Simulation summary

When V4MoPt5 (110) in P4/mmm (3.8 Å film) is calculated with HSE06, the density of states N(E) averaged over approximately E_F ± 0.2 eV is 0.813 states/eV per atom.
We ran r²SCAN on Ga4SiGeSe2 in I-4 and found that its bulk elastic modulus is 62 GPa.
We ran PBEsol on Sc2Te3 (010) in P2_1/m (8.1 Å film) and found that its EA is 4.48 eV.
When SrAg5Se4 (100) in Immm (4.2 Å film) is calculated with HSE06 (remark: doubtful: it includes the strain energy of another functional's geometry), the specific surface energy is 0.27 J/m^2.
When MgYPt2 in Fm-3m is calculated with BEEF-vdW, the density of states N(E) averaged over approximately E_F ± 0.4 eV is 0.445 states/eV per atom.
When VSe2H in R3m is calculated with vdW-DF2, the volume per atom is 17.1 Å³ per atom.
We ran r²SCAN on As_{S} in Be2SSe in I-42d (1 in 8) and found that its unit cell dimension a is 5.008 Å, its cell length c is 10.20 Å, its avg. dopant–NN distance (4 neighbors) is 2.230 Å and its change in cell volume per atom is 1.111 %.
We ran optB86b-vdW on a (110)-oriented film of MgZrPd2 (about 9 Å thick, with Sn for the outermost Mg) (remark: doubtful) and found that its density of states N(E) averaged over approximately E_F ± 0.2 eV is 0.749 states/eV per atom.
When Sb4P3Se in Pm is calculated with HSE06 (remark: doubtful: it relaxed to a cell whose proportions differ from the given one's by over 8%), the calculated band gap E_g is 0.00 eV.
We ran rev-vdW-DF2 on Al3InB4Sb6As2 in Cm and found that its E_f is 0.24 eV per atom.
We ran r2SCAN+rVV10 on O_{i}^{0} in hexagonal BaFeO3 (30-atom cell) and found that its density of states N(E) averaged over approximately E_F ± 0.4 eV is 0.225 states/eV per atom, its spin polarization near the Fermi level is -85.74 %, its net spin magnetization integrated over the cell is 20 Bohr magnetons and its largest atomic spin magnetic moment is 3.752 Bohr magnetons.
We ran HSE06 on the (100) surface of CrBO4 in I-4 (4.6 Å film) and found that its calculated band gap E_g is 2.75 eV.
When Ag2SeO4 (001) in Fddd (15.7 Å film) is calculated with HISS, the calculated band gap E_g is 3.40 eV.
We ran r²SCAN on the (010) surface of HfNb11 in Cmmm (7.0 Å film) and found that its specific surface energy is 2.24 J/m^2.
We ran PBEsol+D3(BJ) on SrSn2Ge2 (10-11) in P-3m1 (10.6 Å film) and found that its workfunction is 3.89 eV.
When O_{N} in MgTaN2 in I4_1/amd (1 in 16) is calculated with r²SCAN, the density of states N(E) averaged over approximately E_F ± 0.4 eV is 0.169 states/eV per atom.
We ran r2SCAN+D3(BJ) on CdGeO3 (001) in C2/c (10.5 Å film) and found that its EA is 4.88 eV.
We ran PBEsol on M'-type GdTaO4 (010) (10.9 Å film) and found that its largest atomic spin magnetic moment is 6.864 Bohr magnetons.
When Co_{Pt} in SrMgHfPt2 in I-4m2 (1 in 10) is calculated with PBEsol, the density of states N(E) averaged over approximately E_F ± 0.4 eV is 0.649 states/eV per atom.
When Cs2ReFBr5 (100) in I4mm (11.2 Å film) is calculated with PBEsol (remark: not the ground state), the specific surface energy is 0.10 J/m^2.
When WRu2Al (110) in P4/mmm (4.2 Å film) is calculated with PBEsol, the density of states N(E) averaged over approximately E_F ± 0.2 eV is 0.694 states/eV per atom.
When Pb4SnSeTe4 in I4mm is calculated with r²SCAN, the conduction-band effective mass is 0.33 mₑ.
We ran r²SCAN on Sc substituting for Ta in TaW in P4/nmm (1 in 16) and found that its unit cell dimension a is 3.209 Å, its cell length c is 6.572 Å, its avg. dopant–NN distance (14 neighbors) is 3.018 Å and its change in cell volume per atom is 0.583 %.
When Zr2Ta2Rh (101) in I4/mmm (9.7 Å film) is calculated with r2SCAN+D3(BJ) (remark: doubtful: it includes the strain energy of another functional's geometry), the specific surface energy is 2.70 J/m^2.
We ran PET-OMat-S (machine-learned potential) on Ta4TiTl3 in Cmmm and found that its E_f is 0.40 eV per atom.
We ran r²SCAN on TiV3Mo8 in P-4m2 and found that its density of states N(E) averaged over approximately E_F ± 0.4 eV is 0.930 states/eV per atom, its spin polarization near the Fermi level is 31.21 % and its largest atomic spin magnetic moment is 1.262 Bohr magnetons.
When KAg3Te2 (100) in C2/m (15.7 Å film) is calculated with PBEsol+D3, the EA is 3.54 eV.
We ran PBEsol on Gd_{W} in NiWO4 in P2/c (1 in 4) (remark: not the ground state; doubtful) and found that its net spin magnetization integrated over the cell is 2 Bohr magnetons and its largest atomic spin magnetic moment is 6.673 Bohr magnetons.
When Nb6FeRu in Pm-3 is calculated with LDA, the density of states N(E) averaged over approximately E_F ± 0.4 eV is 0.872 states/eV per atom.
We ran BLYP on a (101)-oriented film of Y3Rh2Sn (about 10 Å thick (on the ordered crystal's own axes), with Ir for the outermost Rh) and found that its calculated band gap E_g is 0.00 eV.
We ran LDA on Ta substituting for Nb (site 1 of 2) in NbSe2 in P63/mmc (1 in 12) and found that its density of states N(E) averaged over approximately E_F ± 0.4 eV is 0.650 states/eV per atom.
When the (010) surface of Ba3In2Bi4 in C2/m (4.9 Å film) is calculated with optB88-vdW (remark: doubtful: it includes the strain energy of another functional's geometry), the specific surface energy is 0.55 J/m^2.